Relaxed structures from a DFT study of these cases:
- a Si vacancy with added H near the interface of Si3N4 on Si(001)
- a Si vacancy near the interface of Si3N4 on Si(001)

They can include metastable forms and reference structures, such as a clean host or a free molecule. Learned potentials proposed many of the starting structures, and made any amorphous part.

A periodic cell (H19N72Si162, charge -3), relaxed in r2SCAN:
253
Lattice="11.5491 0 0 0 11.5491 0 0.5542 0.4135 28.1478" pbc="T T T"
N 6.865 3.538 0.021
Si 6.572 8.952 0.044
N 11.404 5.033 0.072
N 6.568 10.64 0.12
H 0.135 5.983 0.284
N 4.042 3.937 0.451
N 4.165 0.225 0.567
Si 9.72 0.463 0.794
Si 9.931 4.568 0.978
Si 9.726 8.469 0.969
Si 2.484 3.47 1.137
Si 5.643 3.807 1.208
Si 2.555 11.528 1.237
Si 2.821 7.741 1.323
Si 5.655 11.423 1.411
Si 5.215 7.843 1.544
Si 9.972 2.381 2.215
Si 2.134 5.678 2.338
Si 9.778 6.401 2.372
Si 5.888 5.817 2.504
Si 9.637 10.215 2.474
Si 5.993 1.932 2.574
Si 2.17 9.652 2.576
Si 2.272 1.82 2.699
Si 5.722 9.688 2.927
Si 8.035 2.187 3.72
Si 0.196 6.076 3.695
Si 0.208 2.172 3.784
Si 7.876 6.066 3.763
Si 0.106 9.905 3.764
Si 3.97 5.792 3.887
Si 7.83 9.868 3.947
Si 4.147 1.953 4.054
Si 3.847 9.752 4.221
Si 0.189 4.135 5.11
Si 7.932 4.104 5.119
Si 0.18 7.945 5.138
Si 0.17 0.249 5.19
Si 7.892 0.296 5.217
Si 7.856 7.904 5.233
Si 4.05 3.951 5.307
Si 3.955 7.72 5.325
Si 4.008 0.145 5.493
Si 9.835 4.098 6.519
Si 9.817 7.878 6.533
Si 9.807 0.218 6.586
Si 2.066 4.059 6.573
Si 6.023 4.06 6.57
Si 2.027 7.867 6.623
Si 5.939 7.861 6.604
Si 2.015 0.226 6.69
Si 6.015 0.215 6.686
Si 9.806 2.189 7.91
Si 9.812 5.99 7.942
Si 9.803 9.798 7.902
Si 2.043 2.179 7.991
Si 5.979 2.175 7.988
Si 2.063 5.958 7.98
Si 5.975 5.961 7.973
Si 2.074 9.794 7.98
Si 5.98 9.782 7.973
Si 4.009 2.186 9.307
Si 7.915 2.19 9.326
Si 11.679 2.191 9.343
Si 4.019 5.983 9.312
Si 7.892 5.982 9.332
Si 11.709 5.981 9.349
Si 4.03 9.811 9.314
Si 7.912 9.773 9.311
Si 11.689 9.776 9.313
Si 4.047 0.22 10.61
Si 7.894 0.203 10.581
Si 11.688 0.196 10.589
Si 4.022 4.093 10.709
Si 7.852 4.1 10.745
Si 11.706 4.103 10.747
Si 4.026 7.89 10.714
Si 7.871 7.878 10.736
Si 11.728 7.887 10.747
Si 2.071 0.233 11.895
Si 5.996 0.338 11.931
Si 9.791 11.701 11.962
Si 5.914 4.058 12.112
Si 9.786 4.076 12.104
Si 2.106 4.159 12.085
Si 9.795 7.798 12.111
Si 2.12 7.917 12.13
Si 5.931 7.903 12.119
Si 2.044 2.134 13.248
Si 9.771 2.066 13.306
Si 9.794 9.779 13.345
Si 5.946 9.979 13.283
Si 5.702 2.122 13.43
Si 2.124 9.959 13.361
Si 5.847 5.981 13.527
Si 9.799 5.92 13.609
Si 2.178 6.028 13.576
H 3.271 2.115 14.099
Si 7.768 2.012 14.482
Si 11.709 2.024 14.595
Si 7.853 9.766 14.663
Si 11.718 9.794 14.695
Si 4.063 10.435 14.654
Si 7.773 5.827 14.904
Si 11.796 5.914 14.972
Si 4.029 6.09 15.097
Si 4.12 8.46 15.861
Si 7.834 11.73 15.928
Si 11.663 11.715 16.022
Si 7.831 3.701 16.074
Si 11.786 3.775 16.123
Si 7.758 7.863 16.108
Si 11.856 7.974 16.221
Si 4.025 0.663 16.35
Si 4.011 3.087 16.567
Si 9.807 3.157 17.245
H 9.612 9.779 17.159
Si 9.693 0.682 17.272
Si 9.736 8.283 17.271
Si 5.885 8.525 17.419
Si 2.385 8.681 17.373
Si 6.045 11.647 17.46
Si 1.99 11.751 17.456
Si 6.164 3.063 17.673
Si 1.865 3.16 17.783
N 6.096 10.07 18.232
N 2.093 10.201 18.298
N 6.459 1.431 18.548
N 2.779 7.418 18.529
N 1.485 1.531 18.553
H 6.309 6.538 18.587
N 5.654 7.313 18.663
N 9.81 3.967 18.876
N 6.663 4.262 18.942
H 11.591 7.144 18.89
H 6.865 10.012 18.909
N 1.359 4.44 18.959
N 4.035 5.068 19.438
Si 4.189 6.795 19.358
Si 9.894 11.141 19.402
Si 1.368 7.304 19.515
N 11.105 9.875 19.467
Si 9.808 8.687 19.584
Si 8.237 4.03 19.673
Si 11.34 4.199 19.75
Si 1.222 10.111 19.804
Si 0.692 1.298 20.101
N 8.71 10.035 20.097
Si 5.382 4.247 20.158
Si 2.491 4.857 20.239
Si 6.476 1.635 20.256
N 10.586 0.792 20.364
H 9.97 1.583 20.528
N 1.613 8.691 20.561
N 7.846 2.608 20.674
N 5.131 2.652 20.7
N 0.455 2.87 20.68
N 1.768 6.299 20.796
H 4.005 10.204 20.884
N 1.548 11.483 20.861
N 9.31 7.746 20.99
N 8.399 5.043 21.086
H 6.125 8.63 21.061
N 4.176 7.152 21.163
N 10.967 5.054 21.264
Si 2.592 7.688 21.51
N 6.022 0.53 21.552
H 6.524 5.75 21.561
Si 8.351 9.193 21.581
N 5.794 5.053 21.651
Si 9.609 6.134 21.666
N 3.097 4.345 21.807
N 6.624 9.18 21.761
N 3.995 10.375 21.892
Si 8.295 3.603 22.015
Si 11.249 3.488 22.052
Si 4.893 1.766 22.152
Si 4.303 5.676 22.178
Si 2.65 11.447 22.227
Si 5.709 10.543 22.301
N 3.177 1.546 22.372
N 9.784 2.81 22.428
H 11.605 8.699 22.405
Si 2.511 3.084 22.826
H 11.032 11.565 22.794
N 11.323 7.969 23.05
N 2.431 8.057 23.105
N 0.827 3.031 23.223
N 8.973 9.534 23.222
N 9.302 6.407 23.415
N 7.976 3.809 23.736
N 5.446 2.017 23.818
Si 9.828 8.08 23.813
N 2.115 10.82 23.82
N 10.904 11.518 23.807
N 8.23 0.938 23.863
Si 9.098 2.418 23.924
N 4.236 5.927 23.895
Si 1.118 7.418 23.919
N 6.061 10.802 24.015
N 1.369 5.775 24.079
H 4.453 7.91 24.234
Si 9.24 11.073 24.167
Si 2.681 9.226 24.308
Si 6.592 0.866 24.437
N 3.091 3.512 24.368
H 0.606 5.257 24.502
Si 8.403 5.327 24.479
Si 2.84 5.188 24.722
N 4.312 8.803 24.7
Si 11.982 2.729 24.839
Si 0.812 11.526 24.768
N 7.053 6.3 24.887
Si 5.506 5.63 25.002
N 10.275 2.495 25.095
Si 4.476 2.785 25.06
N 1.416 8.413 25.323
Si 5.564 9.755 25.294
N 1.299 1.475 25.531
N 10.107 8.389 25.546
N 5.248 4.131 25.783
N 8.822 10.829 25.849
N 11.951 4.076 25.896
N 9.129 4.891 26.015
N 11.902 10.702 26.142
N 6.584 0.998 26.184
N 3.934 1.723 26.309
Si 10.314 3.721 26.256
N 6.99 8.834 26.281
Si 11.675 9.024 26.255
Si 8.83 9.217 26.347
Si 6.772 7.072 26.44
N 2.822 5.332 26.467
N 4.755 10.568 26.527
N 5.197 6.513 26.557
Si 2.315 1.713 26.933
Si 5.045 0.626 26.997
H 4.042 10.031 27.003
Si 8.013 11.934 27.024
Si 1.425 4.574 27.146
Si 4.447 5.058 27.056
H 10.274 3.269 27.643
Si 8.594 5.089 27.682
N 7.794 6.584 27.686
Si 12.007 11.073 27.82
N 9.046 1.33 27.886
N 2.066 3.181 27.924
H 2.995 8.343 28.039
N 11.613 9.241 28.023
N 2.048 11.881 27.989
H 7.756 2.983 28.116
H 8.382 7.316 28.075
N 8.852 8.999 28.057

A periodic cell (H19N72Si162, charge -3), relaxed in r2SCAN:
253
Lattice="11.5491 0 0 0 11.5491 0 0.5542 0.4135 28.1478" pbc="T T T"
N 6.858 3.538 0.019
Si 6.567 8.952 0.044
N 11.398 5.033 0.073
N 6.563 10.64 0.12
H 0.129 5.983 0.285
N 4.036 3.938 0.451
N 4.16 0.225 0.567
Si 9.714 0.463 0.794
Si 9.924 4.567 0.978
Si 9.721 8.469 0.969
Si 2.478 3.471 1.138
Si 5.637 3.808 1.208
Si 2.55 11.529 1.238
Si 2.817 7.742 1.324
Si 5.649 11.423 1.411
Si 5.211 7.843 1.544
Si 9.967 2.381 2.215
Si 2.13 5.681 2.34
Si 9.772 6.401 2.372
Si 5.884 5.816 2.503
Si 9.632 10.215 2.474
Si 5.989 1.932 2.574
Si 2.166 9.653 2.577
Si 2.268 1.821 2.699
Si 5.717 9.689 2.927
Si 8.031 2.188 3.72
Si 0.19 6.075 3.695
Si 0.204 2.171 3.784
Si 7.87 6.068 3.763
Si 0.101 9.904 3.765
Si 3.967 5.793 3.887
Si 7.824 9.87 3.946
Si 4.143 1.954 4.055
Si 3.843 9.753 4.222
Si 0.188 4.134 5.109
Si 7.932 4.105 5.119
Si 0.174 7.945 5.137
Si 0.17 0.25 5.189
Si 7.891 0.297 5.217
Si 7.848 7.906 5.234
Si 4.047 3.952 5.308
Si 3.949 7.72 5.325
Si 4.005 0.146 5.493
Si 9.835 4.099 6.518
Si 9.808 7.881 6.532
Si 9.808 0.219 6.586
Si 2.064 4.058 6.575
Si 6.022 4.063 6.569
Si 2.02 7.866 6.622
Si 5.931 7.863 6.608
Si 2.013 0.228 6.692
Si 6.013 0.215 6.685
Si 9.822 2.191 7.91
Si 9.821 5.992 7.94
Si 9.812 9.8 7.903
Si 2.041 2.179 7.995
Si 5.977 2.176 7.985
Si 2.053 5.959 7.978
Si 5.965 5.961 7.976
Si 2.065 9.792 7.976
Si 5.97 9.787 7.978
Si 4.012 2.187 9.308
Si 7.921 2.193 9.31
Si 4.004 5.984 9.312
Si 7.896 5.994 9.319
Si 4.013 9.813 9.315
Si 7.914 9.769 9.301
Si 11.693 9.783 9.323
Si 11.686 2.19 9.359
Si 11.709 5.969 9.36
Si 3.991 0.221 10.614
Si 7.929 0.202 10.562
Si 11.724 0.198 10.61
Si 3.982 4.093 10.709
Si 7.893 4.109 10.722
Si 4.012 7.891 10.714
Si 7.876 7.881 10.737
Si 11.732 7.884 10.742
Si 11.746 4.096 10.771
Si 5.992 0.242 11.851
Si 2.065 0.336 11.979
Si 5.922 4.156 12.037
Si 9.812 11.701 11.961
Si 9.811 4.077 12.104
Si 9.802 7.8 12.11
Si 2.114 7.917 12.138
Si 5.925 7.908 12.109
Si 2.116 4.066 12.162
Si 5.986 2.139 13.206
Si 9.837 2.067 13.304
Si 9.803 9.78 13.345
Si 2.115 9.976 13.34
Si 5.94 9.965 13.302
Si 2.327 2.127 13.479
Si 5.849 6.006 13.539
Si 9.813 5.922 13.608
Si 2.181 6.01 13.564
H 4.758 2.082 14.055
Si 7.871 2.007 14.534
Si 11.81 2.031 14.545
Si 7.861 9.76 14.661
Si 11.726 9.801 14.697
Si 4.045 10.43 14.653
Si 7.785 5.835 14.898
Si 11.808 5.91 14.975
Si 4.023 6.092 15.096
Si 4.123 8.459 15.863
Si 7.826 11.707 15.948
Si 11.657 11.74 16.001
Si 7.818 3.722 16.09
Si 11.772 3.759 16.106
Si 7.759 7.864 16.112
Si 11.857 7.975 16.216
Si 4.015 0.653 16.35
Si 3.979 3.08 16.557
Si 9.8 3.158 17.245
H 9.614 9.78 17.157
Si 9.693 0.682 17.272
Si 9.741 8.284 17.27
Si 5.885 8.522 17.424
Si 2.382 8.681 17.371
Si 1.971 11.75 17.446
Si 6.024 11.642 17.472
Si 6.139 3.065 17.677
Si 1.842 3.158 17.773
N 6.098 10.064 18.24
N 2.088 10.204 18.293
N 6.449 1.433 18.549
N 2.777 7.418 18.527
N 1.479 1.53 18.551
H 6.306 6.531 18.588
N 5.652 7.308 18.665
N 9.806 3.967 18.876
N 6.658 4.264 18.942
H 11.59 7.144 18.886
H 6.872 10.009 18.913
N 1.355 4.438 18.957
N 4.03 5.067 19.437
Si 4.185 6.794 19.358
Si 9.892 11.141 19.401
Si 1.366 7.304 19.512
N 11.103 9.875 19.468
Si 9.805 8.687 19.584
Si 8.232 4.031 19.672
Si 11.336 4.199 19.749
Si 1.22 10.111 19.802
Si 0.69 1.298 20.1
N 8.707 10.036 20.096
Si 5.378 4.248 20.159
Si 2.486 4.855 20.237
Si 6.472 1.636 20.257
N 10.583 0.793 20.362
H 9.968 1.584 20.524
N 1.612 8.691 20.557
N 7.842 2.608 20.674
N 5.127 2.653 20.702
N 0.452 2.87 20.68
N 1.763 6.299 20.792
H 4.001 10.202 20.885
N 1.546 11.484 20.859
N 9.306 7.746 20.989
N 8.395 5.043 21.086
H 6.121 8.632 21.06
N 4.172 7.151 21.162
N 10.962 5.054 21.264
Si 2.587 7.688 21.508
N 6.018 0.531 21.553
H 6.518 5.753 21.561
Si 8.348 9.193 21.581
N 5.79 5.054 21.652
Si 9.605 6.134 21.666
N 3.092 4.345 21.806
N 6.62 9.181 21.76
N 3.991 10.375 21.892
Si 8.291 3.603 22.015
Si 11.245 3.488 22.051
Si 4.889 1.766 22.154
Si 4.297 5.676 22.178
Si 2.646 11.447 22.226
Si 5.705 10.544 22.302
N 3.173 1.546 22.372
N 9.78 2.81 22.427
H 11.599 8.702 22.407
Si 2.506 3.084 22.826
H 11.027 11.566 22.794
N 11.317 7.97 23.049
N 2.425 8.057 23.104
N 0.822 3.031 23.223
N 8.968 9.535 23.222
N 9.298 6.408 23.414
N 7.971 3.809 23.736
N 5.441 2.017 23.819
Si 9.823 8.08 23.813
N 2.11 10.82 23.819
N 10.9 11.518 23.807
N 8.225 0.939 23.863
Si 9.094 2.419 23.924
N 4.23 5.928 23.895
Si 1.113 7.418 23.918
N 6.056 10.802 24.015
N 1.363 5.775 24.078
H 4.448 7.91 24.234
Si 9.235 11.074 24.167
Si 2.676 9.227 24.306
Si 6.587 0.866 24.437
N 3.086 3.513 24.368
H 0.6 5.257 24.5
Si 8.398 5.328 24.479
Si 2.834 5.189 24.722
N 4.307 8.803 24.699
Si 11.977 2.73 24.839
Si 0.807 11.526 24.768
N 7.047 6.3 24.886
Si 5.5 5.631 25.002
N 10.27 2.496 25.095
Si 4.471 2.786 25.061
N 1.411 8.414 25.322
Si 5.559 9.755 25.294
N 1.294 1.476 25.531
N 10.102 8.389 25.545
N 5.242 4.132 25.783
N 8.817 10.829 25.849
N 11.946 4.077 25.896
N 9.124 4.891 26.015
N 11.898 10.702 26.142
N 6.579 0.998 26.184
N 3.929 1.723 26.309
Si 10.309 3.722 26.256
N 6.985 8.834 26.28
Si 11.671 9.024 26.255
Si 8.825 9.218 26.347
Si 6.767 7.072 26.44
N 2.816 5.333 26.467
N 4.75 10.568 26.526
N 5.192 6.514 26.557
Si 2.309 1.713 26.933
Si 5.04 0.626 26.997
H 4.037 10.031 27.003
Si 8.008 11.934 27.024
Si 1.419 4.575 27.146
Si 4.441 5.059 27.056
H 10.269 3.269 27.643
Si 8.588 5.088 27.682
N 7.789 6.584 27.686
Si 12.001 11.073 27.82
N 9.041 1.331 27.886
N 2.061 3.182 27.925
H 2.991 8.344 28.04
N 11.607 9.241 28.023
N 2.043 11.882 27.989
H 7.75 2.983 28.115
H 8.377 7.317 28.074
N 8.847 8.999 28.057

A periodic cell (H19N72Si162, charge -3), relaxed in r2SCAN:
253
Lattice="11.5491 0 0 0 11.5491 0 0.5542 0.4135 28.1478" pbc="T T T"
N 6.861 3.529 0.023
Si 6.565 8.944 0.043
N 11.397 5.025 0.079
N 6.557 10.633 0.116
H 0.132 5.971 0.3
N 4.04 3.929 0.457
N 4.159 0.219 0.565
Si 9.713 0.452 0.802
Si 9.922 4.554 0.978
Si 9.72 8.462 0.969
Si 2.481 3.46 1.145
Si 5.642 3.796 1.215
Si 2.55 11.518 1.238
Si 2.817 7.726 1.334
Si 5.647 11.412 1.412
Si 5.214 7.831 1.548
Si 9.966 2.365 2.224
Si 2.129 5.663 2.351
Si 9.77 6.384 2.376
Si 5.886 5.804 2.515
Si 9.634 10.2 2.482
Si 5.991 1.915 2.582
Si 2.167 9.64 2.583
Si 2.266 1.806 2.706
Si 5.719 9.678 2.931
Si 8.034 2.159 3.737
Si 0.186 6.052 3.707
Si 0.2 2.147 3.798
Si 7.875 6.044 3.779
Si 0.101 9.884 3.776
Si 3.968 5.769 3.9
Si 7.828 9.846 3.958
Si 4.143 1.928 4.064
Si 3.845 9.73 4.231
Si 0.182 4.107 5.126
Si 7.931 4.076 5.136
Si 0.163 0.223 5.212
Si 7.894 0.265 5.242
Si 0.166 7.921 5.15
Si 7.855 7.881 5.249
Si 4.046 3.925 5.318
Si 3.949 7.697 5.338
Si 4.006 0.12 5.507
Si 9.829 4.062 6.542
Si 9.808 0.181 6.625
Si 2.061 4.027 6.586
Si 6.021 4.027 6.583
Si 2.014 7.839 6.632
Si 5.937 7.829 6.617
Si 9.81 7.852 6.562
Si 2.012 0.199 6.707
Si 6.013 0.183 6.705
Si 9.811 2.156 7.948
Si 2.041 2.15 8.012
Si 5.975 2.143 8.006
Si 2.049 5.928 7.989
Si 5.971 5.927 7.989
Si 9.812 5.955 7.964
Si 5.975 9.747 7.992
Si 2.062 9.76 7.995
Si 9.806 9.756 7.959
Si 4.008 2.15 9.329
Si 4.008 5.942 9.316
Si 4.019 9.771 9.322
Si 7.908 2.155 9.351
Si 11.688 2.154 9.382
Si 7.888 5.935 9.355
Si 11.708 5.923 9.377
Si 7.894 9.735 9.355
Si 11.707 9.747 9.373
Si 4.019 0.171 10.618
Si 7.888 0.175 10.62
Si 11.722 0.172 10.653
Si 3.998 4.064 10.723
Si 4.015 7.842 10.72
Si 7.855 4.06 10.779
Si 11.738 4.056 10.797
Si 7.864 7.822 10.77
Si 11.737 7.822 10.777
Si 5.96 0.276 11.94
Si 2.101 0.267 11.98
Si 9.797 11.695 11.99
Si 5.892 3.991 12.118
Si 9.798 4.031 12.127
Si 5.907 7.832 12.141
Si 9.797 7.78 12.134
Si 2.131 3.994 12.168
Si 2.132 7.843 12.163
Si 2.116 9.903 13.341
Si 5.949 9.908 13.284
Si 9.8 2.043 13.363
Si 5.567 2.058 13.43
Si 9.799 9.767 13.366
Si 2.462 2.057 13.475
Si 2.171 5.916 13.615
Si 5.848 5.891 13.574
Si 9.802 5.899 13.611
Si 7.713 1.989 14.441
Si 0.313 2.008 14.506
Si 4.057 10.239 14.635
Si 7.85 9.754 14.672
Si 11.733 9.801 14.709
Si 7.79 5.821 14.924
Si 11.781 5.909 14.991
Si 4.025 6.011 15.185
H 3.875 3.158 15.302
Si 4.133 8.348 15.936
Si 7.805 11.735 15.92
Si 7.835 3.682 16.035
Si 11.706 11.754 16.008
Si 4.049 0.566 16.112
Si 11.742 3.745 16.062
Si 7.76 7.862 16.131
Si 11.857 7.984 16.232
Si 3.981 3.803 16.647
Si 9.695 0.667 17.225
Si 9.794 3.131 17.229
H 9.606 9.784 17.152
Si 9.741 8.29 17.279
Si 2.381 8.707 17.391
Si 5.964 11.672 17.39
Si 2.079 11.793 17.391
Si 5.905 8.548 17.465
Si 6.147 3.167 17.616
Si 1.819 3.289 17.722
N 6.097 10.116 18.233
N 2.121 10.247 18.286
N 6.292 1.524 18.473
N 1.631 1.632 18.501
N 2.777 7.446 18.554
H 6.337 6.589 18.682
N 5.665 7.353 18.724
N 9.807 3.98 18.851
N 6.652 4.314 18.929
N 1.336 4.521 18.94
H 11.581 7.181 18.907
H 6.892 10.088 18.884
N 4.022 5.101 19.448
Si 4.186 6.834 19.388
N 11.129 9.886 19.446
Si 9.927 11.157 19.354
Si 1.358 7.339 19.53
Si 8.23 4.051 19.64
Si 9.826 8.707 19.586
Si 11.33 4.236 19.732
Si 1.241 10.146 19.784
Si 0.775 1.359 20.029
N 8.749 10.071 20.105
N 10.661 0.855 20.225
Si 6.425 1.677 20.199
Si 5.384 4.295 20.166
Si 2.468 4.894 20.248
H 10.042 1.65 20.346
N 7.83 2.612 20.615
N 1.617 8.732 20.567
N 5.115 2.704 20.703
N 0.495 2.915 20.651
N 1.748 6.334 20.814
N 1.578 11.53 20.821
H 4 10.23 20.871
N 9.309 7.761 20.985
H 6.155 8.7 20.989
N 8.395 5.043 21.066
N 4.163 7.175 21.182
N 10.954 5.063 21.256
N 6.002 0.562 21.511
Si 2.582 7.72 21.519
H 6.513 5.799 21.581
Si 8.361 9.219 21.573
N 5.79 5.094 21.659
Si 9.595 6.143 21.657
N 6.632 9.216 21.73
N 3.085 4.375 21.81
N 3.993 10.392 21.881
Si 11.25 3.486 22.026
Si 8.3 3.589 21.974
Si 4.893 1.794 22.144
Si 4.29 5.7 22.19
Si 2.652 11.472 22.212
Si 5.708 10.571 22.275
N 3.179 1.57 22.365
N 9.787 2.783 22.381
H 11.6 8.704 22.407
Si 2.506 3.104 22.821
H 11.032 11.564 22.791
N 11.318 7.976 23.054
N 2.423 8.071 23.114
N 0.821 3.041 23.209
N 8.967 9.539 23.222
N 9.289 6.414 23.404
N 7.989 3.807 23.698
N 5.445 2.028 23.813
Si 9.82 8.083 23.809
N 2.107 10.836 23.806
N 10.898 11.521 23.803
N 8.227 0.941 23.854
Si 9.105 2.416 23.891
N 4.223 5.937 23.906
Si 1.113 7.43 23.927
N 6.058 10.816 23.995
N 1.36 5.787 24.092
H 4.445 7.922 24.224
Si 9.233 11.075 24.166
Si 2.676 9.245 24.307
Si 6.591 0.876 24.433
N 3.081 3.521 24.368
H 0.595 5.27 24.512
Si 8.394 5.323 24.462
Si 2.83 5.196 24.733
N 4.309 8.814 24.692
Si 11.985 2.738 24.828
Si 0.805 11.533 24.765
N 7.044 6.293 24.88
Si 5.496 5.631 25.007
N 10.277 2.505 25.065
Si 4.467 2.788 25.058
N 1.414 8.429 25.326
Si 5.564 9.765 25.277
N 1.294 1.482 25.528
N 10.101 8.39 25.543
N 5.24 4.131 25.784
N 8.814 10.829 25.847
N 11.947 4.076 25.898
N 9.115 4.881 26.001
N 11.892 10.711 26.14
N 6.581 1 26.181
Si 10.306 3.717 26.241
N 3.928 1.723 26.306
N 6.987 8.832 26.273
Si 11.667 9.032 26.254
Si 8.824 9.217 26.345
Si 6.771 7.069 26.435
N 2.817 5.33 26.478
N 4.754 10.573 26.513
N 5.195 6.511 26.562
Si 2.309 1.711 26.933
Si 5.041 0.627 26.994
H 4.047 10.028 26.989
Si 8.006 11.93 27.024
Si 4.444 5.054 27.064
Si 1.419 4.569 27.152
H 10.256 3.25 27.624
Si 8.588 5.079 27.673
N 7.795 6.578 27.678
Si 11.999 11.073 27.821
N 9.04 1.319 27.892
N 2.062 3.176 27.929
H 2.991 8.324 28.05
N 11.604 9.243 28.021
N 2.042 11.877 27.988
H 7.755 2.975 28.12
H 8.383 7.308 28.07
N 8.847 8.996 28.056
